Computed values

Sc4AgAl3 in Pmmm
functional: r2SCAN
abs. cross section per particle volume (small sphere in water, 400–700 nm): 17 μm²/μm³
abs. cross section per particle volume (small sphere in water, 700–1350 nm): 4.4 μm²/μm³

tetragonal SrAu4ZnIn in I-4m2
functional: r2SCAN
abs. cross section per particle volume (small sphere in water, 400–700 nm): 18 μm²/μm³
abs. cross section per particle volume (small sphere in water, 700–1350 nm): 4.3 μm²/μm³

orthorhombic Ca8Rh3Pd2 in Cmmm
functional: r2SCAN
abs. cross section per particle volume (small sphere in water, 400–700 nm): 31 μm²/μm³
abs. cross section per particle volume (small sphere in water, 700–1350 nm): 6.6 μm²/μm³

La3Si2O in C2/c
functional: r2SCAN
abs. cross section per particle volume (small sphere in water, 400–700 nm): 15 μm²/μm³
abs. cross section per particle volume (small sphere in water, 700–1350 nm): 5.7 μm²/μm³